Calculated properties

Calculations on one CO2 molecule in porous carbon-doped oxide (SiCOH) with a methyl-to-silicon ratio of 2:3 (Si$_{27}$C$_{18}$O$_{45}$H$_{54}$ supercell) (min.-energy site, 1 cell, d(center–nearest atom) = 2.5 Å in pristine glass, min. contact d(C···H) = 2.78 Å) with rev-vdW-DF2 on r2SCAN+rVV10 geometries (remark: not checked against measurements; the glass is a bond-switching model) yield a binding energy of the dissolved species in the host (free gas as zero, negative if bound) of -0.32 eV.

With optB88-vdW//rev-vdW-DF2, we obtain for the reaction CH2CNHC* → CH2CNC* + H* on Ni(111) (remark: not checked against measurements) a reaction energy for separately adsorbed reactants and products of -0.06 eV.

With PBE0-D3(BJ)//ωB97X-D3(BJ), we obtain for the gas-phase oxidative addition Rh(acac) + N2H4 → Rh(acac)(NH2)2 (acac: acetylacetonate) (remark: the same calculation in ωB97M-V missed its lab check on activation energies; a ground state's spin is unsure) an activation enthalpy at 298 K relative to the separated reactants on the triplet surface of 2.5 kJ/mol.

With PBE0-D3(BJ), we obtain for the gas-phase reaction P(tBu)Cl2 → PCl2 + tBu a P-C bond length to the leaving ligand in the reactant of 1.865 Å, a sum of Wiberg-Mayer bond orders to the leaving ligand of 0.90, a relaxed bond force constant k$_{relaxed}$ for the bond that dissociates of 232 N/m, a q$_{Bader}$(leaving ligand) in the reactant of -0.29 e and a bond snapping energy (electronic, unrelaxed fragments) of 299 kJ/mol.

Calculations on interstitial O in amorphous Ga2O3 (at a site where it rests at charge 0 as a peroxide ion, with O bonded to Ga at 1.95 Å, Ga at 2.10 Å, and O bonded to Ga at 1.93 Å, Ga at 2.01 Å) with HSE06 (relaxed in HSE06) (remark: a learned potential made the glass; not checked against measurements, and a related check on crystals missed; the RPA puts such levels lower in energy; one site in one model) yield a (0/2−) thermodynamic transition level below the conduction band edge of 1.62 eV.

With scalar-relativistic r2SCAN, we obtain for a two-atom system of uncharged Zn and Pt in free space (lowest-lying state found, unrestricted orbitals) (remark: spin-contaminated, so the true ground state's may differ) a number of spin-up minus spin-down electrons with the atoms 2.2 Å apart of 0.00.

Calculations on a C atom (bonded to H, O and 2 C; one of 4 alike) of gaseous tetraisopropoxotitanium (Ti(OiPr)4) (isolated molecular species) with r2SCAN+rVV10 yield a C–H bond length of 1.10 Å, a C–O bond length of 1.41 Å and a r(C-C) of 1.52 Å.

Calculations on crystalline ZrCl$_4$ (chain compound of P2/c symmetry, 2 formula units per primitive unit cell) with rev-vdW-DF2 (remark: this method missed its lab check on differences between like compounds; melting and decomposition are ignored; this functional's sublimation energies depend on the pseudopotentials) yield a base-10 logarithm of the vapor pressure in Pa at 25 °C of -2.1, a base-10 logarithm of the vapor pressure in Pa at 75 °C of 0.3, a base-10 logarithm of the vapor pressure in Pa at 125 °C of 2.1, a base-10 logarithm of the vapor pressure in Pa at 175 °C of 3.5 and an equilibrium sublimation temperature at p = 1 Torr of 398 K.

With r2SCAN molecular dynamics, we obtain for one impact of a neutral 15 eV Ar atom on amorphous SiO$_2$ surface with a free OH density of 1.4 nm⁻² (incident along the normal, aimed at a point 0.1 Å from the middle of the widest gap between the top atoms, on a line that passes 0.78 Å from O 3.4 Å below the top and 1.48 Å from Si 3.7 Å below the top, slab at 0 K, depths below the host's highest atom, negative above it) (remark: one trajectory, not a mean; a learned potential made the glass) a depth coordinate of the projectile at time 1.3 fs of -0.59 Å, a depth coordinate of the projectile at time 8.8 fs of 0.04 Å, a depth coordinate of the projectile at time 16.3 fs of 0.68 Å, a depth coordinate of the projectile at time 23.8 fs of 1.30 Å, a depth coordinate of the projectile at time 32.8 fs of 1.94 Å and a depth coordinate of the projectile at time 46.3 fs of 2.50 Å.

Calculations on the initial complex formed between Pt(CH$_3$)$_2$ and N$_2$H$_4$ in the gas phase before the oxidative-addition step that yields Pt(CH$_3$)$_2$(NH$_2$)$_2$ (calculated as a singlet) with r2SCAN-D4//ωB97X-D3(BJ) (remark: not checked against measurements) yield an enthalpy change from the free reactants at 298 K of -99.3 kJ/mol.

With transition-state theory on rev-vdW-DF2//r2SCAN+rVV10, we obtain for the reaction Hf(NMe2)4 → C8H23HfN4* + H* (by C-H scission; Hf(NMe2)4 = tetrakis(dimethylamido)hafnium) at a full inhibitor layer of trimethoxy(phenyl)silane (bound by SiPh(OMe)3 → SiC9H13O3* + ½ H2; 1.3 per nm²) on bare (110) face of tungsten (cell footprint 1.48 nm², gas pressure set to 10 Pa) (remark: not checked against measurements; other bonds change too; with estimated vibrations) a log10 k$_r$ (reverse reaction, k$_r$ in s⁻¹) at 250 °C of 0.0.

Calculations on 1-octanethiol adsorbed on amorphous Si3N4 with 4.3 NH2 and 4.3 NH per nm² (2.33 nm² cell) with transition-state theory on r2SCAN+rVV10 (remark: not checked against measurements; one patch of a glass that a learned potential made; the slab has a lower form) yield an Arrhenius activation energy for molecular desorption (250 °C) of 0.94 eV, a log10(ν$_{des}$ / s⁻¹) for desorption of the intact molecule at 250 °C of 19.3, a base-10 logarithm of the rate constant for desorption of the intact molecule in s⁻¹ at 150 °C of 8.1, a base-10 logarithm of the rate constant for desorption of the intact molecule in s⁻¹ at 250 °C of 10.2, a base-10 logarithm of the rate constant for desorption of the intact molecule in s⁻¹ at 350 °C of 11.7 and a base-10 logarithm of the rate constant for desorption of the intact molecule in s⁻¹ at 450 °C of 12.7.

Calculations on an Al atom (bonded to 5 O at 1.75 to 2.18 Å; 0.1 Å into the amorphous InGa3Zn2O8 from the interface) in a stack of amorphous Al$_2$O$_3$ film on amorphous InGa$_3$Zn$_2$O$_8$ with r2SCAN ΔSCF on HSE06 geometries (remark: atoms' shifts narrowly missed their lab check; one small model of the interface; the frozen core made Al's shifts 12% off in test molecules; includes this model's interface dipole) yield a ΔBE(Al 2p) vs. the amorphous Al$_2$O$_3$ interior mean of -0.46 eV.

With optB88-vdW//r2SCAN+rVV10, we obtain for the reaction MoO2Cl2 → MoOCl2* + O* at a full inhibitor layer of acetylacetone (enol) (bound by Hacac → C5H7O2* + ½ H2; 2.7 per nm²) on bare (0001) face of cobalt (supercell area of 1.47 nm²) (remark: not checked against measurements; the inhibitors move aside, over an unknown barrier; the top may be a constrained point on the way into the layer) a transition-state energy relative to the separated reactants of 0.29 eV and a transition-state energy difference between the inhibited and uninhibited surfaces (inhibited − uninhibited, each at its best site) of 1.79 eV.

Calculations on the removal of one surface atom as AlCl3(g) on AlN(10-10), with one OH on each top Al and one H on each top N, after adsorbing 6.5 HCl per nm² (0.93 nm² cell) with RPBE//r2SCAN+rVV10 (remark: not checked against measurements; a rebuilt layer, which a real surface needn't reach; an upper bound; the starting surface has a lower form) yield an E$_{rem}$, lowest value among the sites found, any ligands sourced from the surface of 3.98 eV.

With transition-state theory on rev-vdW-DF2//r2SCAN+rVV10, we obtain for the reaction O-H* + MoO2Cl2 → O-MoO2Cl* + HCl at a full inhibitor layer of butylphosphonic acid (bound by BuPO3H2 + OH* → PC4H10O3* + H2O; 3.4 per nm²), less one molecule per cell, on amorphous MoO$_3$, OH coverage 4.1 nm⁻² (native MoOx model) (cell footprint 1.46 nm², gas pressure set to 10 Pa) (remark: not checked against measurements; from a constrained structure, not a true saddle; one patch of a glass that a learned potential made; the products lie above the transition state; the reference layer relaxed to a lower form; with estimated vibrations) a lg(r$_{net}$ / s⁻¹) per site, competing pathways excluded, T = 250 °C of -1.9, a lg(r$_{net}$ / s⁻¹) per site, competing pathways excluded, T = 400 °C of -1.7 and a lg(r$_{net}$ / s⁻¹) per site, competing pathways excluded, T = 550 °C of -1.5.

Calculations on the reaction Si-H* + SiMe3(NHSiMe3) → Si-SiMe3* + SiMe3(NH2) (ligand exchange on a hydrogen-ended surface) on Si(100)-(2×1), with one H on each dimer atom (1.18 nm² cell) with HSE06-D3(BJ)//r2SCAN+rVV10 (remark: not checked against measurements) yield an E$_{ads}$ before reaction (negative = bound) of -0.63 eV, a reaction energy from separated reactants to separated products of 0.06 eV, a reaction energy from isolated reactants to adsorbed products (before desorption) of -0.42 eV and a gaseous product desorption energy of 0.48 eV.

Calculations on the reaction Hf* + 4 Cl* + 4 HCOOH(g) → Hf vacancy + Hf(HCOO)4(g) + 4 HCl(g) at a top Hf atom (originally bonded to 4 O and 3 Cl) on chlorinated monoclinic HfO2(-111), with 9.2 Cl per nm² (1.31 nm² cell) with HSE06-D3(BJ)//r2SCAN+rVV10 (remark: r2SCAN+rVV10 missed its lab check on which materials etch; includes the strain of a crowded layer; may include a rearrangement of the surface) yield a ΔE$_{rxn}$ per atom removed (overall reaction) of 2.12 eV.

Calculations on gaseous Ta(NH2) (name: amidotantalum) with B2GP-PLYP-D3(BJ)//ωB97X-D3(BJ) (remark: not checked against measurements; spin-contaminated; not a one-electron transition, so may not be a spectrum's first strong band) yield a VIE of 6.92 eV.

Calculations on an O atom (bonded to 1 In and 3 Zn; 3.33 Å from the defect) at an O vacancy holding two H (charge +2; as one H on metal and a hydroxyl; the missing O was bonded to 2 In and 2 Zn; nearest metals Zn at 1.9 Å, In at 2.0 Å, In at 2.3 Å, Zn at 3.0 Å and Zn at 3.5 Å) in amorphous In-Zn oxide (In:Zn = 1:2) with r²SCAN (remark: such values missed their lab check; a learned potential made the glass) yield a ¹⁷O QCC (C_Q) of 1.81 MHz and an electric-field-gradient (EFG) asymmetry η of 0.09.

With B3LYP-D4/C-PCM with no outer waters, we obtain for [Ru(HO$_2$)(OH)$_4$(H$_2$O)]- in aqueous media (octahedral, triplet, ligand bound by 1 O, protonated at O; ligand, in any protonation state: peroxide) an O–H bond length for the most positively charged H of 0.973 Å, a zero-point energy of 248.3 kJ/mol and a coordination number of Ru of 6.

Calculations on Rh-substituting Mn at the [001] symmetric tilt Σ5 (310) grain boundary in CsCl-type RhAl (A = 0.84 nm² per solute) with RPBE (remark: not checked against measurements) yield a segregation energy at the most stable site, relative to a substitutional site in bulk RhAl (negative = favorable segregation) of -0.27 eV.

With r2SCAN+rVV10, we obtain for a single Nb adatom on one layer of pseudomorphic Nb on Ta(110) (remark: not checked against measurements; functionals disagree on its spin; the added element's arrangement is assumed) an E$_a$ for hopping along the fast-diffusion direction of 0.288 eV.

With BEEF-vdW on rescaled rev-vdW-DF2 geometries, we obtain for one nitrogen atom incorporated on the iridium sublattice of IrSi at 0.6 Å below the silicon-terminated (011) face (b < a < c setting, N relaxes off-site) (remark: the same calculation in rev-vdW-DF2 missed its lab check on pure metals) a reaction energy of N-for-Ir substitution by NH$_3$ gas, with 3/2 H$_2$(g) and solid Ir as by-products of 2.44 eV.

With HSE06 on r2SCAN geometries, we obtain for an In atom (bonded to 6 O at 2.13 to 2.26 Å) in amorphous phase of In-Ga-Zn-O with 4:1:1 cation stoichiometry (pristine structure from quench run 1) (remark: such values missed their lab check, which had only other elements; a learned potential made the glass) a QCC C_Q for In-115 of -172 MHz.

Calculations on an In atom (bonded to 5 O; to 4 O without the defect; 2.79 Å from the defect) at interstitial H (charge -1; as a hydroxyl; nearest metals Ga at 2.5 Å, Zn at 2.6 Å, Ga at 2.6 Å, In at 2.8 Å and Ga at 3.0 Å) in amorphous InGaZnO4 (cooled at 270 K/ps) with LAK on r2SCAN geometries (remark: such values missed their lab check, which had only other elements; a learned potential made the glass; metals trap two of the electrons, and in HSE06 such forms are almost never as stable as charge +1; includes a lasting rearrangement of the glass) yield a QCC C_Q for In-115 of 304 MHz.

Calculations on the coherent Pt/TiC(100) film-substrate system, with Pt strained to the bare substrate with r2SCAN+rVV10 (remark: this method missed its lab check on wetting) yield a per-atom energy of deposited monolayer 1 relative to the unstrained bulk metal (negative if the film wets the substrate) of 0.38 eV, a differential formation energy per atom of monolayer 2 (reference: unstrained bulk metal) of 0.05 eV, a differential formation energy per atom of monolayer 3 (reference: unstrained bulk metal) of 0.18 eV, a Δγ = (E$_{ML}$/sub − E$_{sub}$ − N E$_{bulk}$)/A of 0.66 J/m² and a monolayer binding energy per adatom, relative to atoms in vacuum, for the first ML (> 0 if bound) of 5.73 eV.

With LDA, we obtain for polar orthorhombic (Pca21) HfO2 with Zr on 50% of the cation sites, with the dopants filling adjacent cation planes in turn, normal to the polar phase's b axis (stress-free, Hf16Zr16O64 cell, uniform polarization reversal through the tetragonal structure) (remark: not checked against measurements) a barrier height for polarization switching of 57.3 meV per formula unit, an energy of the polarization-reversed state with respect to the starting state, for a fixed dopant arrangement of 0.0 meV per formula unit and a P$_{sp}$ (half the switching charge along c) of 56.5 μC/cm2.

With HISS, we obtain for N on O's site in amorphous In-Ga-Zn oxide (In:Ga:Zn = 3:2:1) (at an O site originally bonded to Ga at 1.97 Å, In at 2.12 Å, In at 2.19 Å, In at 2.22 Å) (remark: a learned potential made the glass; not checked against measurements, and a related check on crystals missed; a single hole may be bound too weakly; one site in one model) an effective U parameter (correlation energy) of 0.66 eV.

Calculations on gaseous Ta(SH)5 (name: pentakis(sulfanyl)tantalum) with ωB97M-V without VV10//ωB97X-D3(BJ) yield a μ of 1.93 D.

With ωB97M-V/SMD//B3LYP-D4, we obtain for the aqueous cleavage of the Si-O bond of Si(C(CH3)3)(OH)2-OSiH3 (a cluster model of a low-k film or a silane's monolayer) by F⁻ (plus 3 explicit H2O, etchant conc. 1 M, proceeding associatively) (remark: this method missed its lab check; the change with temperature is unreliable) a Gibbs free energy of activation ΔG‡ at 80 °C for the greatest climb from the reactants or any previously reached minimum of 95.9 kJ/mol and a base-10 logarithm of the per-bond Eyring rate in s⁻¹ at 80 °C and an etchant concentration of 1 mol L⁻¹ of -1.3.

Calculations on an O atom (bonded to 1 Ga and 3 Zn; 3.19 Å from the defect) at interstitial H (charge +1; as a hydroxyl; nearest metals Zn at 2.5 Å, Zn at 2.7 Å, Zn at 2.8 Å, Ga at 2.8 Å and Ga at 3.1 Å) in amorphous Ga-Zn oxide (Ga:Zn = 1:2) with LAK on r2SCAN geometries (remark: such values missed their lab check; a learned potential made the glass; includes a lasting rearrangement of the glass; the sign means little, as η is near 1) yield a ¹⁷O QCC (C_Q) of -2.15 MHz.